ZrSiO4 [I41/amd], Er on Zr's site, with the pure elements as reservoirs; r2SCAN with HSE06 band edges (remark: the guest's 4f shell is frozen; not checked against measurements); defect formation energy at mid-gap 0.52 eV; lowest-formation-energy charge state at midgap -1 e
m-ZrO2, v(Zr), charge -1, spin 1/2, about C1 symmetry, nucleus: O with 3 Zr at 2.06 to 2.11 Å, 2.89 Å from the atom with the most spin; r2SCAN on HSE06 geometries (remark: the state is in doubt; in a test radical the isotropic part was over 25% off the all-electron value); isotropic ¹⁷O HFCC -4.80 MHz; anisotropic part b of the ¹⁷O hyperfine interaction (A∥ = a_iso + 2b) -3.00 MHz
non-crystalline InGaZnO4 formed by cooling at 270 kelvin per picosecond, Zn atom (with a share of the trapped electrons; neighbours O at 1.97, 2.26, 2.29 and 2.47 Å; nearest metal In at 2.60 Å; 1.82 Å from the defect) at an O vacancy (charge 0; the missing O was bonded to 2 In, 1 Ga and 1 Zn; nearest metals Zn at 1.8 Å, In at 1.9 Å, In at 2.7 Å, Ga at 3.3 Å and Ga at 3.5 Å); r2SCAN (remark: such values missed their lab check; a learned potential made the glass; includes a lasting rearrangement of the glass); nuclear quadrupole coupling constant C_Q of ⁶⁷Zn -21.2 MHz; asymmetry parameter η of the electric field gradient tensor 0.46
Si3N4(0001) (β phase, NH2: 6.0 nm⁻², NH: 6.0 nm⁻²), Si atom (in C2H7NSi; bonded to H and N, and to 2 N of the surface) of the adsorbed product of the step N-H* + N-SiH(NMe2)2* → (N)2SiH(NMe2)* + HNMe2 (earlier: SiH(NMe2)3 binds at N-H and loses NMe2 as HNMe2), 0.67 nm⁻² coverage; HSE06 ΔSCF on r2SCAN+rVV10 geometries (remark: not checked against measurements; the product may have lower forms); core-level Si 2p3/2 binding-energy shift (relative to Si bonded to H and 3 N in gaseous SiH(NMe2)3) -1.34 eV
silicon dangling bond back-bonded to three silicon atoms near the interface of Al2O3 with Si(001), 0.9 Å into the Si from interface 1, the upper (001) face of Si against Al2O3, total charge 0, reaction: Si• + NH3 → Si-NH2 + H; LC-ωPBE (remark: one path at one site in one model; the bonds that change differ from those named; the released atom ends up bonded, not free; not checked against measurements); energy of the reaction-path starting point relative to the neutral dangling bond and NH3 at infinite separation 0.12 eV; relative energy of the transition state (zero: separated neutral dangling bond and NH3 gas molecule) 1.96 eV
a-HfO2 (6.7 OH/nm²), HfCl4 adsorbed on a full inhibitor layer of acetic acid (bound by AcOH + OH* → C2H3O2* + H2O; 6.7 per nm²), supercell area of 1.19 nm²; optB88-vdW//r2SCAN+rVV10 (remark: not checked against measurements; one patch of a glass that a learned potential made); E_ads of the molecule (negative = bound) -1.55 eV
unsupported (101) thin film of I41/amd anatase TiO2 with a thickness of 6 metal-atom layers, 2×1 lateral cell, bare surfaces; r2SCAN on r2SCAN+rVV10 geometries (remark: not checked against measurements; these methods wrongly put other TiO2 phases below rutile); relative energy with respect to the bulk rutile phase (P42/mnm) 94.3 meV per cation; relative energy of the corresponding bulk phase (bulk rutile, P42/mnm, taken as zero) -42.5 meV per cation
NiCl2 + N2H4 → Ni(NH2NH)Cl + HCl (gas-phase protonolysis); collision-limit rate theory on r2SCAN-D4//ωB97X-D3(BJ) (remark: the same calculation in ωB97M-V missed its lab check on rates; no saddle was found, and the real rate may be far lower; a ground state's spin is unsure; the pair may be trapped as a complex); log10 of an upper bound on the high-pressure-limit rate coefficient in cm³ molecule⁻¹ s⁻¹ at 100 °C -14.4; log10 of an upper bound on the high-pressure-limit rate coefficient in cm³ molecule⁻¹ s⁻¹ at 200 °C -13.1; log10 of an upper bound on the high-pressure-limit rate coefficient in cm³ molecule⁻¹ s⁻¹ at 300 °C -12.3; log10 of an upper bound on the high-pressure-limit rate coefficient in cm³ molecule⁻¹ s⁻¹ at 400 °C -11.7